Within HSE06, Pb$_2$MgS$_2$Se in I4/mmm (remark: doubtful: two programs disagree under PBEsol) is found to have an extinction coefficient at 589 nm of 0.131.